[DFT-LDA] Al₂Zn₂Ca in I4/mmm, v_Ca× center, supercell of 25 atoms: density of states N(E) averaged over approximately EF ± 0.4 eV = 0.392 states/eV per atom
[HSE06 hybrid DFT] ZrTaCSn in P-3m1, B_C center (next to 6 Zr), 1 out of 8: density of states N(E) averaged over approximately EF ± 0.4 eV = 0.308 states/eV per atom
[r2SCAN meta-GGA] Fe8Au in C2/m: density of states N(E) averaged over approximately EF ± 0.4 eV = 0.572 states/eV per atom, spin polarisation near the Fermi level = -54.11 %, maximum local spin moment = 2.764 μ_B
[r2SCAN meta-GGA] ZnPt₂Ni₂Sc in Imm2: density of states N(E) averaged over approximately EF ± 0.4 eV = 0.586 states/eV per atom
[HSE06 hybrid DFT] MgZr2Pt2 in P4/mbm, neutral Pt vacancy, 30-atom cell: density of states N(E) averaged over approximately EF ± 0.4 eV = 0.579 states/eV per atom
[r2SCAN+D3(BJ)-ATM] Ta₅HfN₆ in P-3m1, v_N× center (site 1 of 3), supercell of 48 atoms: density of states N(E) averaged over approximately EF ± 0.4 eV = 0.309 states/eV per atom
[r2SCAN+SOC] ScTeSe in Cmcm, P_Te center, 8.33% P doping: density of states N(E) averaged over approximately EF ± 0.4 eV = 0.210 states/eV per atom
[r2SCAN meta-GGA] hexagonal FeGe in P6/mmm, Re substituting for Ge (site 2 of 2), 1 in 18: density of states N(E) averaged over approximately EF ± 0.4 eV = 0.579 states/eV per atom, spin polarisation near the Fermi level = -11.17 %, total spin moment ms of the cell = 36.47 μ_B, maximum local spin moment = 2.162 μ_B
[DFT (PBEsol)] Ni₃MnTe₂Se₂ in Cmm2: density of states N(E) averaged over approximately EF ± 0.4 eV = 0.671 states/eV per atom
[DFT (PBEsol)] In9Sn2Bi in P4/mmm, neutral Sn-on-In antisite (site 3 of 4), 24-atom cell: density of states N(E) averaged over approximately EF ± 0.4 eV = 0.506 states/eV per atom
[DFT-LDA] delafossite CoPdO₂ in R-3m, Be_Co center, 1 out of 7: density of states N(E) averaged over approximately EF ± 0.4 eV = 0.584 states/eV per atom
[HSE06 hybrid DFT] In₄CuIr in Fmmm: density of states N(E) averaged over approximately EF ± 0.4 eV = 0.421 states/eV per atom
[DFT (PBEsol)] V6PtGa in Pm-3: density of states N(E) averaged over approximately EF ± 0.4 eV = 1.229 states/eV per atom
[r2SCAN meta-GGA] manganese diboride in C2/m: density of states N(E) averaged over approximately EF ± 0.4 eV = 0.562 states/eV per atom
[GFN1-xTB (tight binding)] Pt₂Zr₂Se₇Te in P3m1, Ta_Zr center (site 1 of 2), 1 out of 6 (remark: doubtful: it relaxed to a cell whose proportions differ from the given one's by over 8%): density of states N(E) averaged over approximately EF ± 0.4 eV = 0.702 states/eV per atom
[MS-B86bl] A15 GaNb₃ in Pm-3n: density of states N(E) averaged over approximately EF ± 0.4 eV = 1.232 states/eV per atom